{"formula": "wurtzite GaN", "sg": "P63mc", "case": "Ir on Ga's site, charge +1, spin 1/2, about Cs symmetry, nucleus: Ga with 4 N at 1.93 to 1.99 Å, 3.19 Å from the atom with the most spin, mean of 2 alike", "xc": "r²SCAN on HSE06 geometries", "quadrupole coupling eQVzz/h of ⁶⁹Ga [MHz]": 13.5, "net spin on the atom (in its Voronoi cell) [electrons]": 0.000}